{"compound": "Ti(001)", "space_group": "Fm-3m", "system": "12.3 Å thick layer", "method": "PBEsol", "DOS within ~0.2 eV of E_F [states/eV per atom]": 2.047}
{"compound": "CdMg3O4(010)", "space_group": "C2/m", "system": "7.7 Å thick layer", "method": "PBEsol", "electron affinity χ [eV]": 3.6}
{"compound": "In2Ga6As6BiP", "space_group": "Imm2", "method": "PBE", "remark": "doubtful: it includes the strain energy of another functional's geometry", "ΔH_f [eV per atom]": -0.2}
{"compound": "GaAlP2", "space_group": "P-4m2", "method": "GFN1-xTB (tight binding)", "cell volume per atom [Å3/atom]": 22}